First-principles data

Formula, Space group, Theory, Heat of formation [eV atom⁻¹]
V₅C₂, #15, DFT (r2SCAN), -0.45